Calculated properties

When the sodium strontium iron nitride NaSr2Fe2N3 (space group C2/c) (uniaxial [100] strain of -1.5%) is calculated with PBEsol, the maximum atom-resolved spin moment is 1.870 μB, the strain energy E_s is 0.638 meV atom⁻¹ and the σ (uniaxial, tension positive) is -0.832 GPa. We ran HSE06 on Y2Mo2O7 (space group Fd-3m) (+2% biaxial strain in the (001) plane, other dimensions held) and found that its maximum atom-resolved spin moment is 1.812 μB. We ran r2SCAN on CuFeBr2I2 (space group P1) (+2% biaxial strain in (001), no Poisson relaxation) and found that its maximum atom-resolved spin moment is 3.732 μB, its strain energy E_s is 1.203 meV atom⁻¹ and its average of the two in-plane principal stresses (tension taken as positive) is 0.264 GPa. We ran r2SCAN on CuZnS2O8 (space group C2/m) and found that its maximum atom-resolved spin moment is 0.744 μB.